Computed values

Q: What does HSE06 on r2SCAN geometries give for an O atom (bonded to 3 Ga; 3.70 Å from the defect) at an O vacancy (charge +2; the missing O was bonded to 3 Ga; nearest metals Ga at 2.0 Å, Ga at 2.1 Å, Ga at 2.7 Å, Ga at 3.0 Å and Ga at 3.0 Å) in amorphous Ga2O3 (remark: such values missed their lab check; a learned potential made the glass)?
A: The NQCC C_Q for ¹⁷O is 5.79 MHz.

Task: estimate the rev-vdW-DF2 result for the reaction Rh(acac)(cod)* → Rh(cyclo[CH2CH2CHCHCH2CHCHCH])(acac)* + H* on Rh(111) precovered with 10.2 Si per nm² (1.57 nm² cell, acac: acetylacetonate, cod: 1,5-cyclooctadiene) (remark: this method missed its lab check on clean surfaces' barriers; the barrier may be far too high, as the path may not begin at the reactant's lowest pose; the surface itself rearranges; only an estimate, as no saddle converged; it binds differently on the clean surface).
Answer: change in apparent activation energy relative to the clean surface, both measured from the gas phase -0.40 eV

Q: What does scalar-relativistic CCSD(T) give for a free pair of neutral magnesium and platinum atoms (lowest state found, head-on (180° c.m. scattering), c.m. energies) (remark: not checked against measurements)?
A: The distance of closest approach r0 at E = 300 eV is 0.784 angstrom.

Q: What does rev-vdW-DF2 give for SiI4 on the mixed nickel/silicon-terminated NiSi (111) surface (remark: some starts fell apart, so it may be short-lived)?
A: The ΔE_ZPE,ads is 0.01 eV, the net adsorbate charge (Bader partitioning of the electron density) is 0.01 e, the ΔΦ upon adsorption (1 adsorbate per 1.16 nm²) is -0.45 eV and the maximum harmonic vibrational wavenumber of the adsorbate is 391 cm^-1.

Q: What does PBEsol ΔSCF on r2SCAN+rVV10 geometries give for a surface Al atom (bonded to 6 Ni and 4 Al, and to F of the adsorbate; 0.1 Å above the adsorbate-free surface's top heavy atom) beside intact adsorbed SiMe3F on clean NiAl(110) surface (surface coverage 1.08 nm⁻²) (remark: its lab check passed, but had no case like this)?
A: The EB(Al 2p3/2) − EB(substrate Al 2p3/2) is 0.42 eV.

Q: What does DD-PBE0 on HSE06 geometries give for V_{O}–Si_{Hf} in baddeleyite-type HfO2 (charge -1, spin 1/2, on the O site with 3 Hf at a mean 2.08 Å, about C1 symmetry, nucleus: Si with 2 O at 1.70 to 1.74 Å and 1 Hf at 2.75 Å, part of the defect and with the most spin) (remark: the isotropic part lacks core polarization)?
A: The ²⁹Si a_iso is -787 MHz and the ²⁹Si anisotropic hyperfine parameter b (with A∥ = a + 2b) is -63.2 MHz.

Task: estimate the r2SCAN+rVV10 result for the reaction B-N + NH3 → B-NH2 + H-N of one molecule with one B-N bond in trigonally bonded (sp²) a-BN (one 1.51 Å bond screened for low saddle-point and product energies, nearest neighbours 3 N for the attacked B and 3 B for the leaving N, whose remaining bonds lie 105° and 135° from this one) (remark: the glass is a bond-switching model; the molecule is no longer intact at the start).
Answer: calculated supercell band gap at Γ with the unreacted molecule nearby 2.46 eV

Task: estimate the HSE06 on r2SCAN+rVV10 geometries result for anatase TiO2 with 2 Si for Ti in 8 formula units (one quasi-random cell, stress-free, space group C2/m) (remark: not checked against measurements).
Answer: calculated energy gap 3.5 eV